DFT results

Crystal  Symmetry  Theory  Remark  ΔH_f [eV per atom]
Mg4NiRhPt2Sb4  I222  r2SCAN  doubtful: it includes the strain energy of another functional's geometry  -0.51
AuZn2Ag  No. 123  RPA@r²SCAN  -  -0.17